Nb₃Ti₄ (space group I4/mmm, no. 139) / MACE-MPA-0 (machine-learned potential) (remark: doubtful: it relaxed to a cell whose proportions differ from the given one's by over 8%) / formation energy per atom 0.04 eV per atom
Ru₂SrGe₂ (space group I4/mmm, no. 139), aluminum incorporated on the germanium sublattice, sublattice concentration 1/10 / vdW-DF3-opt2 / density of states N(E) averaged over approximately EF ± 0.4 eV 0.538 states/eV per atom
CaMnRhP2 (space group I-4m2), (100) surface, 5.9 Å film / HSE06 / density of states N(E) averaged over approximately EF ± 0.2 eV 0.239 states/eV per atom / spin polarization ratio near the Fermi energy 45.80 % / largest on-site spin moment 3.779 μB
AuCu3-type Tl₃Tb(111), t_film = 5.4 Å / LDA+U (remark: not the ground state) / work function 3.86 eV
BiN₉ (space group P1̄, no. 2), neutral bismuth monovacancy, simulation box of 40 atoms / optB88-vdW / total spin moment ms of the cell 2.984 μB / largest on-site spin moment 0.291 μB
NbCuO₃ (space group P1̄, no. 2), zinc incorporated on the copper sublattice, sublattice concentration 1/6 / r2SCAN / unit cell dimension a 5.242 angstrom / b-axis length 5.242 angstrom / lattice constant c 5.430 angstrom / per-atom volume change ΔV/V0 -0.405 %
MoVS3Se (space group Pmm2), neutral S-on-Se antisite, 24-atom cell, from the pure elements / LDA (remark: doubtful: it includes the strain energy of another functional's geometry) / ΔEf -0.48 eV
Zn₃AuIr₂ (space group Cmmm, no. 65), neutral gold antisite on the iridium site, pure-element reservoirs, 24-atom supercell / BEEF-vdW (remark: doubtful: it includes the strain energy of another functional's geometry) / ΔEf 0.55 eV